DFT results

r²SCAN+rVV10 predicts that the reaction O-SiHCl2* + NH3 → O-SiHCl(NH2)* + HCl (co-reactant's ligand exchange; following O-H* + SiHCl3 → O-SiHCl2* + HCl; the grafted Si is bonded to one O of the surface) on low-cristobalite SiO₂(101) with 4.9 single silanol groups per square nanometre (1.63 nm² supercell) (remark: this method missed its lab check on barriers) has an activation barrier (from the adsorbed state) of 0.49 eV, a transition-state energy (relative to the separated reactants) of -0.26 eV, a reverse barrier (from the adsorbed state) of 0.35 eV and an overall barrier (largest rise from any state to a later one, desorption included) of 0.93 eV.
ωB97M-V//r²SCAN+rVV10 gives the reaction BuPO3H2 → O2P(OH)Bu* + H* (by O-H scission; BuPO3H2 = butylphosphonic acid) on a-HfO₂ with a surface OH coverage of 6.7 per nm² (surface cell area 1.19 nm²) (remark: r2SCAN+rVV10 missed its lab check on barriers; a lower path may exist; one patch of a glass that a learned potential made) an activation barrier (from the adsorbed state) of 0.02 eV and a transition-state energy (relative to the separated reactants) of -2.13 eV.
ωB97M-V//r²SCAN+rVV10 predicts that the reaction [C5H7O2]* + Hf(NEtMe)4 → NEtMe* + [C5H7O2]Hf(NEtMe)3 (Hf(NEtMe)4 = tetrakis(ethylmethylamido)hafnium) at a full inhibitor layer of acetylacetone (enol) (bound by Hacac + NH2* → C5H7O2* + NH3; 3.4 per nm²), less one molecule per cell, on NH₂/NH-terminated amorphous Si₃N₄ (4.3 NH₂/nm², 4.3 NH/nm²) (surface cell area 1.16 nm²) (remark: not checked against measurements; crowded by its periodic images; from a constrained structure, not a true saddle; its edge-sharing tetrahedra may be unusually reactive; one patch of a glass that a learned potential made; the slab has a lower form) has an activation barrier (from the adsorbed state) of 3.81 eV.
HSE06-D3(BJ)//r²SCAN+rVV10 with a ωB97M-V cluster correction gives the etch step (*Ge)(*GeH)2GeH + HF(g) → (*GeH)2GeHF + *GeH (HF breaking the Ge-Ge back bond) on H-covered Ge(110) with one adatom bound to each topmost Ge (cell area 1.36 nm²) (remark: r2SCAN+rVV10 missed its lab check on barriers) an activation barrier (from the adsorbed state) of 1.93 eV, a transition-state energy (relative to the separated reactants) of 1.83 eV and a reverse barrier of 1.59 eV.
RPBE//r²SCAN+rVV10 gives the reaction As (adatom) + P (top layer) → As (top layer) + P (adatom) (an adatom's exchange into the top layer) on clean GaP (110) (1.25 nm² supercell) (remark: not checked against measurements; a lower path may exist) an activation barrier of 1.15 eV and a reverse barrier of 0.70 eV.
RPBE//r²SCAN+rVV10 gives the reaction GeH4(g) → GeH3* + H* (dissociative adsorption; GeH3 goes to the Si adatom and H to the Si rest atom) at an adatom and the nearest rest atom (bare Si and bare Si) on 2×2 adatom structure of clean Si(111) (1.54 nm² supercell) (remark: r2SCAN+rVV10 missed its lab check on barriers) an activation barrier (from the adsorbed state) of 0.71 eV, a transition-state energy (relative to the separated reactants) of 0.85 eV, a reverse barrier of 2.38 eV and an overall barrier (largest rise from any state to a later one) of 0.85 eV.
rev-vdW-DF2//r²SCAN+rVV10 predicts that the etch step CH3F(g) → CH3 (on 1 O) + F (on 1 Al) (CH3F breaking its C-F bond) on bare (0001) face of alpha-phase Al₂O₃ (1.37 nm² supercell) (remark: not checked against measurements) has an activation barrier (from the adsorbed state) of 1.09 eV, a transition-state energy (relative to the separated reactants) of 0.19 eV and a reverse barrier of 1.95 eV.
HSE06-D3(BJ)//r²SCAN+rVV10 with a CCSD(T) cluster correction predicts that the etch step (*Ge)2(*GeH)Si(OH) + HF(g) → (*Ge)2(*GeH)SiF + H2O(g) (HF replacing OH) on (100) surface of Si₀.₅Ge₀.₅ whose dimers each carry OH on silicon and H on germanium, on alternate sides of the row (cleavage of the 1.66 Å bond of the Si initially coordinated by O at 1.66 Å and Ge at 2.39, 2.39 and 2.46 Å, cell area 1.22 nm²) (remark: r2SCAN+rVV10 missed its lab check on barriers; one random arrangement of the alloy) has an activation barrier (from the adsorbed state) of 1.30 eV, a transition-state energy (relative to the separated reactants) of 0.72 eV and a reverse barrier (from the adsorbed products) of 1.50 eV.
optB88-vdW//r²SCAN+rVV10 gives the reaction Ru(chd)(CO)3 → Ru(chd)(CO)2* + CO (Ru(chd)(CO)3 = tricarbonyl(1,3-cyclohexadiene)ruthenium) on AlN(0001) with 0.75 ML NH₂ + 0.25 ML NH₃ on the surface Al atoms (surface cell area 1.00 nm²) (remark: r2SCAN+rVV10 missed its lab check on barriers; the polar slab has an unscreened field) an activation barrier (from the adsorbed state) of 1.98 eV and a transition-state energy (relative to the separated reactants) of 1.26 eV.
optB88-vdW//r²SCAN+rVV10 predicts that the reaction C6H13* → C6H12 + H* at a full inhibitor layer of hexanethiol (bound by HexSH → C6H13* + S* + ½ H2; 2.6 per nm²) on clean Mo(110) surface (surface cell area 1.54 nm²) (remark: r2SCAN+rVV10 missed its lab check on layers' densities and losses) has an activation barrier of 0.34 eV, a reaction energy (to the adsorbed products) of 0.06 eV, a reaction energy (to the separated products) of 1.28 eV and a desorption energy of the gaseous product of 1.22 eV.
RPBE//r²SCAN+rVV10 predicts that the reaction MeSH → CH3S* + H* (by C-H scission; MeSH = methanethiol) on clean W(110) surface (surface cell area 1.13 nm²) (remark: r2SCAN+rVV10 missed its lab check on barriers) has an activation barrier (from the adsorbed state) of 0.91 eV and a transition-state energy (relative to the separated reactants) of 0.02 eV.
RPBE//r²SCAN+rVV10 predicts that the reaction H2O → OH* + H* (dissociative adsorption) on Ru(0001) with a 0.25 ML p(2×2) O overlayer in hcp hollow sites (1.01 nm² supercell) (remark: r2SCAN+rVV10 missed its lab check on barriers) has an activation barrier (from the adsorbed state) of 0.78 eV, a transition-state energy (relative to the separated reactants) of 0.45 eV and a reverse barrier of 0.02 eV.
HSE06-D3(BJ)//r²SCAN+rVV10 predicts that the reaction NH3(g) → NH2* + H* (dissociative adsorption) at two neighbouring top atoms (bare C and bare C) on otherwise H-covered 4H-SiC(000-1) (0.98 nm² cell) (remark: r2SCAN+rVV10 missed its lab check on barriers; a spin crossing wasn't calculated) has an activation barrier (from the adsorbed state) of 0.05 eV, a transition-state energy (relative to the separated reactants) of -1.16 eV and a reverse barrier of 1.96 eV.
RPBE//r²SCAN+rVV10 predicts that the reaction BuCN → C5H8N* + H* (by C-H scission, with the H going to the surface's N; BuCN = pentanenitrile) on clean TiN(100) (surface cell area 1.16 nm²) (remark: r2SCAN+rVV10 missed its lab check on barriers) has an activation barrier (from the adsorbed state) of 1.24 eV and a transition-state energy (relative to the separated reactants) of 1.28 eV.
r²SCAN+rVV10 gives the reaction IMe → C5H7N2* + H* (by C-H scission; IMe = 1,3-dimethylimidazol-2-ylidene) on clean Cu(111) surface (surface cell area 0.88 nm²) (remark: this method missed its lab check on barriers) an activation barrier (from the adsorbed state) of 1.09 eV and a transition-state energy (relative to the separated reactants) of -0.68 eV.
r²SCAN+rVV10 predicts that the ligand transfer O* + Hacac → O-H* + acac*, which hands acac to a top Zr atom (originally bonded to 6 O) on bare monoclinic ZrO2(-111) (1.33 nm² cell) (remark: not checked against measurements; no saddle was found; the barrier from the intact adsorbed state is unknown) has an activation barrier (from the start of the path) of 0.00 eV.
optB88-vdW//r²SCAN+rVV10 gives the reaction C6H6N* + H2O → aniline + OH* at a full inhibitor layer of aniline (bound by aniline + OH* → C6H6N* + H2O; 2.7 per nm²) on OH-terminated a-MoO₃ (4.1 OH/nm²) as a model for molybdenum native oxide (surface cell area 1.46 nm²) (remark: r2SCAN+rVV10 missed its lab check on layers' densities and losses; from a constrained structure, not a true saddle; one patch of a glass that a learned potential made) an activation barrier (from the adsorbed state) of 0.69 eV and a transition-state energy (relative to the separated reactants) of 0.16 eV.
HSE06-D3(BJ)//r²SCAN+rVV10 predicts that the reaction N-GaMe2* + NH2 → N-GaMe(CH2)* + NH3 (hydrogen abstraction by a radical; following N-H* + GaMe3 → N-GaMe2* + CH4; the grafted Ga is bonded to one N and one NH2 of the surface) on (NH₂ + H)/GaN(101̄0) at a coverage of one NH₂ on each surface Ga and one H on each surface N (cell area 0.99 nm²) (remark: not checked against measurements) has an activation barrier (from the adsorbed state) of 0.25 eV, a transition-state energy (relative to the separated reactants) of 0.03 eV, a reverse barrier (from the adsorbed products) of 0.74 eV and an overall barrier (largest rise from any state to a later one, desorption included) of 0.31 eV.